First-principles data

| compound | symmetry | case | functional | result |
|---|---|---|---|---|
| AlAcGe | I41md | - | r2SCAN | total magnetic moment per atom 0.00 μ_B/atom |
| AuLa | Pnma | (101) slab | PBE | surface energy 0.84 J m-2 |
| Ta3N4H | P-3m1 | no spin | r2SCAN+rVV10 | density 12.20 g/cm3; cohesive energy per atom 6.76 eV atom⁻¹; density of states at the Fermi level 0.315 per eV per atom |
| MgBiLiCl6 | P312 | (0001) slab, against: GaAs | band alignment (HSE06, as a correction to r2SCAN+rVV10) | HSE06 CBO vs. GaAs 0.17 eV; valence-band discontinuity ΔEv seen by holes from GaAs (HSE06 hybrid functional) 2.97 eV; barrier height min(Φe, Φh) from GaAs at the HSE06 level 0.17 eV |